Computed values

## ZnB4In (space group Pmmm)
TPSS results
calculated band gap: 0.00 eV